Formula	System	Method	Mo-Cl bond length in the transition state (breaking bond) [Å]	Magnitude of the imaginary frequency at the transition state in the rigid-slab approximation [1/cm]	net atomic Bader charges summed over the adsorbate in the transition state [e]	E_ZPE(TS) − E_ZPE(IS) [eV]
the reaction MoO2Cl2* → MoO2Cl* + Cl* on Mo(110) precovered with 7.1 CO per nm²	1.12 nm² cell	rev-vdW-DF2	3.40	54	-2.08	-0.01